Ca₅Ge₃ in I4/mcm, no. 140, hydrogen interstitial defect (Hᵢ) by DFT (r2SCAN) => change in total magnetic moment of the cell on adding one H atom 0.00 μB
HfZr5N5 in C2/m, interstitial H by DFT (r2SCAN) => change in total magnetic moment of the cell on adding one H atom 0.00 μB